Calculated properties

r2SCAN + dilute-defect thermodynamics run on AuAl (P21/m), 0.2 at.% excess Au, cell with β = 92° (remark: this method missed its lab check on diffusion in compounds; a lower path may exist) finished: Q_eff for Au vacancy-mediated diffusion, ∥ b, 300 °C (E_f + E_m) = 2.18 eV, apparent b-axis diffusion activation energy at 300 °C, Al antisite–vacancy complex mechanism, formation plus migration = 3.84 eV, apparent b-axis diffusion activation energy at 300 °C, Au antisite–vacancy complex mechanism, formation plus migration = 0.81 eV, effective activation energy for divacancy-mediated diffusion along the b axis at 300 °C (formation + migration) = 1.78 eV, sum of effective formation and migration energies for Al interstitial diffusion along b at 300 °C = 2.62 eV